Calculated properties

Within hybrid DFT (HSE06), the (H_i–H_i) defect complex in sinoite (Si2N2O) (charge +1, spin 1/2, about C1 symmetry, nucleus: N with 1 H at 1.06 Å and 3 Si at 1.82 to 1.84 Å, 2.55 Å from the atom with the most spin) (remark: this charge is never the stable one) is found to have an integrated p spin density inside the atomic PAW sphere of 0.041 electrons.
gaseous Si(NH2) (name: amidosilicon) was studied in PBE0-D3(BJ)//ωB97X-D3(BJ) (remark: not checked against measurements), where its IP_vert equals 7.03 eV and its adiabatic ionization energy (AIE) equals 6.96 eV.